Calculated properties

LDA run on MoSSe (#164) finished: total energy with respect to the P3m1-ordered phase = 1.242 meV atom⁻¹
GGA-PBE run on tetragonal Fe2As (P4/nmm), +1.5% biaxial strain in the (001) plane, other dimensions held (remark: doubtful) finished: E(ε) − E(0) = 3.990 meV atom⁻¹
AM05 run on PtCu (#166) finished: density of states N(E) averaged over approximately EF ± 0.2 eV = 0.576 states/eV per atom, average Fermi velocity = 5.889 10⁵ m/s
r²SCAN run on YAlO3 (R-3c), +2.25% biaxial strain in the (0001) plane, other dimensions held finished: calculated VBM–CBM gap = 5.47 eV